LAK on r2SCAN geometries run on amorphous-phase InGaZnO4, Zn atom (bonded to 4 O; 2.44 Å from the defect) at interstitial H (charge -1; as a hydroxyl; nearest metals Zn at 2.4 Å, Zn at 2.4 Å, Zn at 2.5 Å, In at 2.7 Å and Ga at 2.8 Å) (remark: such values missed their lab check; a learned potential made the glass; metals trap two of the electrons, and in HSE06 such forms are almost never as stable as charge +1; includes a lasting rearrangement of the glass) finished: quadrupole coupling C_Q of ⁶⁷Zn = 18.7 MHz